Simulation summary

Within HISS, the (100) surface plane of rubidium manganese bromide Rb₃Mn₂Br₇ (No. 139) (7.9 Å film) (remark: not the ground state; doubtful: it includes the strain energy of another functional's geometry) is found to have a γ_surf of 0.1 J/m2.

a (101̄0)-oriented hexagonal Be₃N₂ surface (9.8 Å film) was studied in HSE06, where its γ_surf equals 1.8 J/m2.

Within LDA, the (110) surface of CaYAuGe (F-43m) (7.5 Å film) (remark: doubtful: it includes the strain energy of another functional's geometry) is found to have a γ_surf of 1.1 J/m2.

The (010) surface plane of hafnium cobalt silicide Hf₂CoSi₂ (No. 12) (5.8 Å film) was studied in HSE06 (remark: doubtful: it includes the strain energy of another functional's geometry), where its γ_surf equals 2.7 J/m2.

Within HSE06, the (100) surface plane of Zr₆MoRh intermetallic (No. 139) (7.0 Å film) (remark: doubtful: it includes the strain energy of another functional's geometry) is found to have a γ_surf of 1.7 J/m2.

When Cr (bcc, Im-3m) is measured, the mean surface energy is 2.2 J/m². Within r²SCAN+rVV10, a (311)-oriented Cr surface (No. 229) (6.4 Å film) is found to have a γ_surf of 4.3 J/m2.

Within r2SCAN, a (010)-oriented InGaAl₂P₂Sb₂ surface (No. 8) (8.3 Å film) is found to have a γ_surf of 0.5 J/m2.

Within PBEsol, the (110) surface plane of Ti₃Pt₅ intermetallic (No. 123) (9.3 Å film) is found to have a γ_surf of 1.7 J/m2.

Within PBEsol+D3, a (112̄0)-oriented CsClF₆ surface (No. 166) (5.7 Å film) (remark: doubtful: it includes the strain energy of another functional's geometry) is found to have a γ_surf of 0.3 J/m2.

Within r2SCAN, a (100)-oriented InAl₂NP₂ surface (No. 119) (7.5 Å film) is found to have a γ_surf of 0.8 J/m2.

Within PET-OMat-S (machine-learned potential), the (101̄0) surface plane of gallium aluminum arsenide GaAl₂As₃ (No. 186) (6.9 Å film) is found to have a γ_surf of 0.6 J/m2.

a (110)-oriented ordered Zr₀.₅Ti₀.₅O₂ surface (No. 109) (4.7 Å film) was studied in r2SCAN, where its γ_surf equals 1.0 J/m2.

Within r2SCAN, the (010) surface plane of NiCu₂Sn₄ intermetallic (No. 12) (4.1 Å film) is found to have a γ_surf of 0.8 J/m2.

a (100)-oriented AgCuTeO surface (No. 129) (7.5 Å film) was studied in PBEsol (remark: doubtful: this method may have relaxed the cell to another structure than the given one), where its γ_surf equals 0.3 J/m2.

The (001) surface of ZrSi2O6 (C2/c) (5.1 Å film) was studied in HSE06, where its γ_surf equals 1.6 J/m2.

The (100) surface of Ag2CuPS4 (I-4) (8.3 Å film) was studied in PBEsol, where its γ_surf equals 0.5 J/m2.

Within r2SCAN, the (100) surface plane of cobalt palladium silicide CoPdSi (No. 129) (3.5 Å film) is found to have a γ_surf of 1.9 J/m2.

The (110) surface of Zr3GeO (Cmcm) (10.1 Å film) was studied in LDA (remark: doubtful: it includes the strain energy of another functional's geometry), where its γ_surf equals 2.1 J/m2.

The (010) surface of InGa4AlSb6 (Cm) (13.1 Å film) was studied in r2SCAN, where its γ_surf equals 0.5 J/m2.

Within PBEsol, the (001) surface plane of lanthanum aluminum oxide LaAl₃O₆ (No. 15) (5.4 Å film) is found to have a γ_surf of 1.2 J/m2.

Within r2SCAN, the (100) surface of Pt3Cu4 (C2/m) (15.6 Å film) is found to have a γ_surf of 1.8 J/m2.

The (110) surface of MgAu2Bi (P4/mmm) (4.8 Å film) was studied in PBEsol, where its γ_surf equals 0.7 J/m2.

Within r2SCAN, the (110) surface of Sc2PtPd (Fm-3m) (11.5 Å film) is found to have a γ_surf of 1.3 J/m2.

The (0001) surface plane of ScTi₃In₃ intermetallic (No. 176) (4.7 Å film) was studied in PET-MAD-S 1.6 (machine-learned potential), where its γ_surf equals 1.2 J/m2.